DFT results

| Formula | Symmetry | System | Functional | Remark | Result |
|---|---|---|---|---|---|
| LaIr₃Ge₂ | P6/mmm, #191 | - | DFT-PBEsol | without LO-TO splitting | highest zone-center phonon frequency 272 cm-1 |
| PbGeCO | P3m1, #156 | on the lattice of PbSnCO | DFT-PBE | - | computed smallest direct gap 1.206 eV |